At the transition-state theory on optB88-vdW//r²SCAN+rVV10 (no better than guessing on published processes) level, the initial uptake of MoF6 with no inhibitor on bare Mo(110) versus 4H-SiC(0001), with one H on each top Si atom (precursor at 10 Pa) (remark: r2SCAN+rVV10 missed its lab check on sticking probabilities; first steps on ideal surfaces, not a film's selectivity; the limits are for a further step that takes 1 s or no time; this approach missed its lab check on selectivity; uptake on Mo(110) may be too high) shows a lower limit of log10 of the uptake rate on Mo(110) over that on H-terminated SiC (250 °C) of 15.0, a lower limit of log10 of the uptake rate on Mo(110) over that on H-terminated SiC (400 °C) of 12.5, a lower limit of log10 of the uptake rate on Mo(110) over that on H-terminated SiC (550 °C) of 10.9, a upper limit of log10 of the uptake rate on Mo(110) over that on H-terminated SiC (250 °C) of 26.1, a upper limit of log10 of the uptake rate on Mo(110) over that on H-terminated SiC (400 °C) of 21.2 and a upper limit of log10 of the uptake rate on Mo(110) over that on H-terminated SiC (550 °C) of 17.9.